formula	space group	system	functional	remark	result
hexagonal CdSe	-	Pt dopant on a Cd site	HSE06	-	zero-phonon line for electron capture in charge state +1 1.04 eV; relaxation energy for electron capture in charge state +1 0.30 eV; mean phonon energy Eph for capture of an electron by the +1 charge state 17 meV; lower bound to the Huang-Rhys S factor for electron capture at a centre in charge state +1 17.4; classical ΔEb for nonradiative electron capture at charge +1 0.47 eV; peak emission energy Eem for electron capture at charge +1 (if radiative) 0.74 eV
cubic Sc2O3	Ia-3	Pt in an interstitial position	r²SCAN with HSE06 band edges	a lower state may be missing	zero-phonon line for electron capture in charge state +2 2.91 eV